{"compound": "clean (001) surface of germanium with 2×1 periodicity", "system": "reaction Si3H8(g) → SiH(SiH3)2* + H* (dissociative adsorption) at neighbouring atoms of two dimers in one row (bare Ge and bare Ge), 2.56 nm² cell", "method": "r²SCAN+rVV10", "ΔZPE‡ (transition state minus adsorbed state) [eV]": -0.08, "ΔE_ZPE of the TS with respect to the separated reactants [eV]": -0.07, "zero-point correction to E_ads before reaction [eV]": 0.01, "zero-point energy correction to the reaction energy from the separated reactants to the product [eV]": 0.02}
{"compound": "HN(CH3)2 adsorbed on Al-terminated θ-CuAl2(001)", "method": "detailed balance with unit sticking on r²SCAN+rVV10//rev-vdW-DF2", "remark": "the same calculation in rev-vdW-DF2 missed its lab check on binding energies", "log10 of the thermal desorption rate constant k_des in s⁻¹ at 200 °C": 3.8, "log10 of the thermal desorption rate constant k_des in s⁻¹ at 300 °C": 6.0, "log10 of the thermal desorption rate constant k_des in s⁻¹ at 400 °C": 7.6}
{"compound": "low-density amorphous InGaZnO4 (5.53 g/cm³)", "system": "O atom (bonded to 1 Ga and 2 Zn at 1.84 to 1.96 Å), defect-free, quenched sample 7", "method": "r²SCAN with semicore states", "remark": "such values missed their lab check; a learned potential made the glass", "¹⁷O quadrupole coupling constant (C_Q) [MHz]": 4.63}
{"compound": "a single Ru adatom on two layers of pseudomorphic Ni on Cu(100)", "method": "transition-state theory on PBEsol", "remark": "not checked against measurements; the added element's arrangement is assumed", "hopping rate per path in the easiest direction at 25 °C [s⁻¹]": 0.00027, "hopping rate per path in the easiest direction at 100 °C [s⁻¹]": 0.45, "hopping rate per path in the easiest direction at 250 °C [s⁻¹]": 2100, "hopping rate per path in the easiest direction at 400 °C [s⁻¹]": 230000}
{"compound": "SiCl4/α-cristobalite SiO2(101) with 4.9 Si–CH3 nm⁻²", "system": "coverage 0.61 per nm², intact", "method": "r²SCAN+rVV10", "shortest adsorbate-surface Cl(ads)···H(surf) contact (non-bonded) [Å]": 2.78, "largest Si-Cl bond length change, adsorbed minus free molecule [Å]": -0.004}
{"compound": "gas-phase reaction HfF(NMe2)3 → HfF(NMe2)2 + NMe2", "method": "a collision-limit estimate on ωB97M-V//PBE0-D3(BJ)", "remark": "not checked against measurements", "upper bound on log10(k∞/s⁻¹) at 200 °C": -23.3, "upper bound on log10(k∞/s⁻¹) at 300 °C": -15.8, "upper bound on log10(k∞/s⁻¹) at 400 °C": -10.5}
{"compound": "elementary step SiHBr2* → SiBr2* + H* on the Si-terminated (210) surface of TiSi (cell with b < c < a)", "method": "optB88-vdW//rev-vdW-DF2", "remark": "not checked against measurements", "ΔE_rxn (species adsorbed separately) [eV]": 0.12}
{"compound": "aqueous Si(OH)3-SiH3 + H2O reaction assisted by NH3 (Si–Si cleavage in a cluster model of silicon)", "system": "3 further explicit waters, etchant at 1 mol/L, associative path", "method": "PBE0-D3(BJ)/SMD//B3LYP-D4", "remark": "this method missed its lab check; the change with temperature is unreliable", "log₁₀(k_TST/s⁻¹) per bond (80 °C, [etchant] = 1 M)": 2.2}
{"compound": "NH2/NH-terminated amorphous Si3N4 (4.3 NH2/nm², 4.3 NH/nm²)", "system": "reaction [CH3O3S]* + Ru(EtCp)2 → EtCp* + [CH3O3S]Ru(EtCp) (Ru(EtCp)2 = bis(ethylcyclopentadienyl)ruthenium) at a full inhibitor layer of methanesulfonic acid (bound by MeSO3H + NH2* → CH3SO3* + NH3; 3.4 per nm²), 1.16 nm² cell, gas at 10 Pa", "method": "transition-state theory on optB88-vdW//r²SCAN+rVV10", "remark": "not checked against measurements; from a constrained structure, not a true saddle; its edge-sharing tetrahedra may be unusually reactive; one patch of a glass that a learned potential made; the final products' energy is unknown; the slab has a lower form; with estimated vibrations", "common logarithm of the net per-site reaction rate in s⁻¹ at 150 °C, competition from other reactions ignored": -60.1, "common logarithm of the net per-site reaction rate in s⁻¹ at 250 °C, competition from other reactions ignored": -48.9, "common logarithm of the net per-site reaction rate in s⁻¹ at 350 °C, competition from other reactions ignored": -41.3}
{"compound": "gas-phase reaction FeCp(SiH3)(CO)2 → FeCp(SiH3)(CO) + CO", "method": "r²SCAN-D4//PBE0-D3(BJ)", "remark": "this method missed its lab check; a ground state's spin is unsure", "enthalpy of bond dissociation at 298 K [kJ mol⁻¹]": 234.1}
{"compound": "Si + In system (two neutral atoms in free space)", "system": "lowest electronic state found, relative to the separate atoms", "method": "scalar-relativistic MP2", "remark": "not checked against measurements", "E_int at R = 0.6 Å [eV]": 745.5, "E_int at R = 0.7 Å [eV]": 460.7, "E_int at R = 0.8 Å [eV]": 284.2, "E_int at R = 0.9 Å [eV]": 174.0, "E_int at R = 1 Å [eV]": 108.4, "E_int at R = 1.1 Å [eV]": 69.26}
{"compound": "SiGe", "space_group": "F-43m", "system": "recoiling Ge atom, bonded to 4 Si, 144-atom cell at 0 K, kicked along [-0.08 -1 -0.75], 33° from pointing at a bonded neighbour, on a line that passes 0.6 Å from the Ge atom 3.9 Å ahead, one trajectory after a recoil of 17.2 eV", "method": "r²SCAN molecular dynamics", "potential energy increase ΔU with respect to the ideal lattice after 663.88 fs [eV]": 6.86}
{"compound": "W (110), bare", "system": "reaction Hf(NMe2)4 → C8H23HfN4* + H* (by C-H scission; Hf(NMe2)4 = tetrakis(dimethylamido)hafnium) at a full inhibitor layer of benzaldehyde (bound by benzaldehyde → C7H5O* + ½ H2; 2.0 per nm²), less one molecule per cell,, 1.48 nm² cell, gas at 10 Pa", "method": "transition-state theory on optB88-vdW//r²SCAN+rVV10", "remark": "not checked against measurements; with estimated vibrations", "Arrhenius parameter E_a for the rate constant from the adsorbed state at 250 °C [eV]": 0.79, "log10 of the forward rate constant from the adsorbed state (s⁻¹) at 250 °C": 5.5, "base-10 logarithm of the reverse rate coefficient in s⁻¹ at 250 °C": 0.1, "log10 of the reactive sticking probability at 250 °C": 0.0}
{"compound": "wurtzite AlN with Zn on 16.7% of the cation sites and Hf on 16.7% of the cation sites", "system": "(0001) film at +1% biaxial strain, one quasi-random Al32Zn8Hf8N48 cell, single domain", "method": "DFT (r2SCAN)", "remark": "not checked against measurements", "piezoelectric stress constant e33 [C/m2]": 2.31, "piezoelectric stress constant e31 [C/m2]": -0.57, "piezoelectric stress constant e15 [C/m2]": -0.21, "effective thin-film piezoelectric coefficient e31,f [C/m2]": -1.70}
{"compound": "zincite (ZnO)", "system": "zinc monovacancy paired with a nitrogen dopant on an oxygen site, charge 0, spin 1/2, about C1 symmetry, nucleus: O with 4 Zn at 1.96 to 2.02 Å, 3.0 Å from the atom with the most spin", "method": "r²SCAN on HSE06 geometries", "remark": "this charge is never the stable one", "¹⁷O nuclear quadrupole coupling e²Qq/h [MHz]": -0.38, "Voronoi spin population of the atom [electrons]": 0.020}
{"compound": "gas-phase dissociative ionization e⁻ + SnMe → Sn + CH3⁺ + 2 e⁻", "method": "CCSD(T)//ωB97X-D3(BJ)", "remark": "not checked against measurements; an atom's spin-orbit lowering may be too small", "thermochemical threshold E_th(0 K) [eV]": 12.02}